Simulation summary

At the r²SCAN level, a V_Cu⁰ center (site 2 of 2) in Cu₆ZnGa (space group P6̄m2, no. 187) (24-atom supercell) shows a mean outward shift of the defect site's first shell of neighbours of -0.024 Å and a largest shift of a host atom of 0.083 Å.
According to GGA-PBEsol, ordered Li₂RhAl₀.₂₅Ga₀.₇₅ (space group P4̄3m, no. 215) has a formation energy of -0.45 eV per atom.
At the LDA level, the (11-20) surface of HfZr2N (space group R-3m) (8.0 Å film) (remark: doubtful: it includes the strain energy of another functional's geometry) shows a surface energy of 2.35 J/m².
At the HSE level, CsICl₆ (space group R3̄m, no. 166) shows a volume of 35.5 Å³ per atom.
At the r²SCAN level, ordered LiBiSe₀.₇₅S₀.₂₅ (space group Cm, no. 8) shows a formation energy of -0.79 eV per atom.
According to HSE, a (101̄0) slab of Ga₂AlSb₃ (space group P6₃mc, no. 186) (slab thickness = 11.2 Å) has a calculated smallest direct gap of 1.072 eV.
At the GGA-PBEsol level, Ca₃Pd₂In₃Ge (space group P6̄2m, no. 189) shows a volume of 22.5 Å³ per atom.
According to vdW-DF3-opt2, a V_Si⁰ center (site 4 of 7) in ordered Ge₀.₁₂₅Si₀.₈₇₅ (space group C2/m, no. 12) (supercell of 48 atoms, under germanium-rich conditions) (remark: doubtful: it includes the strain energy of another functional's geometry) has a formation energy of 3.16 eV.